Crystal	Space group	System	Functional	Remark	Result	expt.
SrCuMnSe3 (010) surface	P21/m	thickness t = 3.9 Å	HSE06	doubtful	calculated energy gap 0.21 eV	-
GaAl2N3	I-4m2	neutral N vacancy (next to 2 Al and 2 Ga), supercell size: 54 atoms	r2SCAN	-	mean radial displacement of the defect's first coordination shell (positive outward) -0.039 Å; largest host-atom relaxation distance 0.098 Å	-
Al3PAs2	I-4m2	neutral Al vacancy (next to 4 As), supercell size: 30 atoms	PBEsol	-	total spin magnetic moment of the cell 1.052 μ_B; highest spin moment of any atom 0.069 μ_B	-
Mg4AgCu (100) surface	I422	thickness t = 16.2 Å	HISS	doubtful: it includes the strain energy of another functional's geometry	γ_surf 1.00 J/m2	-
Hf2Ta2AlC3	P63/mmc	Zr substituting for Hf, 6.25% Zr substitution	BEEF-vdW	-	electronic density of states near the Fermi level (within about 0.4 eV) 0.261 states/eV per atom	-
CdHgSeTe (010) surface	Pmc21	thickness t = 7.7 Å	r2SCAN+SOC	doubtful: it includes the strain energy of another functional's geometry	γ_surf 0.21 J/m2	-
In5As2Sb3 (010) surface	Cm	thickness t = 6.7 Å	LDA	-	calculated lowest direct bandgap 0.650 eV	bulk InAs0.4Sb0.6 (alloy, F-43m): optical gap 0.1 eV (298 K, approximate composition of gap minimum; may be raised by Moss-Burstein shift, optical absorption)
Ta3Nb4N7	I4/mmm	-	r2SCAN-L	doubtful: it includes the strain energy of another functional's geometry	ΔHf -1.07 eV/atom	-
Tl2HgGeTe4 (100) surface	I-42m	thickness t = 12.5 Å	r2SCAN	-	average nearest-neighbor distance 2.857 Å; distance between the top and bottom atomic planes of the slab 11.41 Å; shortest interatomic distance 2.600 Å	-
Bi3SbS3Te3	Cm	neutral Te on the S site (next to 3 Bi and 3 Sb), supercell size: 30 atoms	r2SCAN+D3(BJ)	-	mean radial displacement of the defect's first coordination shell (positive outward) 0.161 Å; largest host-atom relaxation distance 0.420 Å	-
CaCuZnAl	R3m	neutral Ca on the Al site, supercell size: 32 atoms	HSEsol	-	electronic density of states near the Fermi level (within about 0.4 eV) 0.344 states/eV per atom	-
Y2ZrAs3 (110) surface	I4/mmm	thickness t = 11.3 Å	r2SCAN+D3(BJ)	-	E_vac − EF 3.50 eV	-